When the Zr–Ca complex (Zr_Al–Ca_Al) in AlN (charge -1, spin 1/2, about Cs symmetry, nucleus: Zr with 5 N at 2.07 to 2.73 Å, part of the defect and with the most spin) is calculated with DD-PBE0 on HSE06 geometries (remark: hardly checked against measurements for such a metal; much of the isotropic part may be the PAW potential's error; the isotropic part is numerically unsure by about 3 MHz; the orbital term is left out, and may be large; the isotropic part lacks core polarization), the ⁹¹Zr isotropic hyperfine coupling constant is 53.9 MHz. When monoclinic (P21/c) ZrO2 with Nd on 6.25% of the cation sites and compensating vacancies on 1.56% of the O sites (clamped to the polar phase's (001) plane at 0% biaxial strain, in its own lowest orientation, one quasi-random Zr30Nd2O63 cell) is calculated with r²SCAN+rVV10, the effective coordination number around Nd is 6.3, the mean bond distance of Nd to its bonded neighbours is 2.322 Å, the effective coordination number around Zr is 6.6, the mean bond distance of Zr to its bonded neighbours is 2.140 Å, the effective coordination number around O is 3.4 and the mean bond distance of O to its bonded neighbours is 2.146 Å. We ran PBEsol on HSE06 geometries on Re substituting for Hf (Re_Hf) in baddeleyite-type HfO2 (charge +2, spin 1/2, about C1 symmetry, nucleus: Re with 7 O at 1.86 to 2.20 Å, part of the defect and with the most spin) and found that its spin-up minus spin-down electron count in the atom's Voronoi cell is 0.676 electrons. We ran DFT-r2SCAN on an O atom (bonded to 1 In and 2 Ga; 3.25 Å from the defect) at an O vacancy (charge 0; the missing O was bonded to 3 Ga; nearest metals Ga at 1.5 Å, Ga at 1.8 Å, Ga at 2.4 Å, Ga at 2.9 Å and In at 3.6 Å) in a-InGaO (In:Ga = 1:5) (remark: such values missed their lab check; a learned potential made the glass) and found that its NQCC C_Q for ¹⁷O is 5.48 MHz and its asymmetry ηQ of the quadrupole coupling tensor is 0.56.